| Crystal | System | Functional | Remark | Result |
|---|---|---|---|---|
| F2 adsorbed on α-quartz SiO2(0001) with 9.7 geminal silanols per nm² | coverage 0.70 per nm², reacted: split into OHF (with OH from the surface, unbound) and F (on Si), 1 F-F bond opened | RPBE-D3//r2SCAN+rVV10 | the same calculation in r2SCAN+rVV10 missed its lab check; other products may be lower | reactive chemisorption energy, gas-phase reference (negative = exothermic) -1.65 eV |
| amorphous ternary oxide containing indium and gallium in a mole ratio of 1 to 5 | Ga atom (neighbours O at 1.83, 1.84, 1.88 and 1.94 Å; nearest metal Ga at 2.80 Å; 2.63 Å from the defect) at interstitial H (charge 0; as H on metal; nearest metals Ga at 2.1 Å, Ga at 2.1 Å, Ga at 2.6 Å, Ga at 3.0 Å and Ga at 3.1 Å) | HSE06 on r2SCAN geometries | a learned potential made the glass; this method's Ga and In couplings were 30 to 70% too small in two measured radicals; the isotropic part lacks core polarization; this form is never the stable one in HSE06 | isotropic average Tr(A)/3 of the ⁶⁹Ga hyperfine tensor -27.3 MHz; gallium-69 principal hyperfine value of least magnitude -26.9 MHz; ⁶⁹Ga hyperfine principal value (intermediate in magnitude) -27.1 MHz; largest-magnitude principal component of the gallium-69 hyperfine interaction -27.9 MHz |
| pseudomorphic V on bare TiN(111), ending in Ti | 3 monolayers | r2SCAN+rVV10 | the slab's magnetism may be an artefact | work function Φ 3.69 eV; closest film–substrate contact to Ti, first film layer 2.67 angstrom; Bader charge per atom in the first layer -0.23 e; abs(ms) per atom in the topmost layer, Hirshfeld partitioning 2.39 μ_B; d-band centre of the outermost atomic layer, referenced to the Fermi energy 0.79 eV |
| splitting of chemisorbed CH3C(CH)CH3 into adsorbed CH3C(C)CH3 and a hydrogen adatom on Si-terminated TaSi2(10-12) | - | harmonic transition-state theory on RPBE//rev-vdW-DF2 | - | decadic logarithm of the forward rate coefficient in s⁻¹ at 200 °C 1.6; decadic logarithm of the forward rate coefficient in s⁻¹ at 300 °C 3.6; decadic logarithm of the forward rate coefficient in s⁻¹ at 400 °C 5.0; log10 of the reverse reaction rate per site in s⁻¹ at unit coverages and 300 °C 4.6 |